Simulation summary

* GaCuSeS (I2₁2₁2₁): r²SCAN formation energy -0.6 eV/atom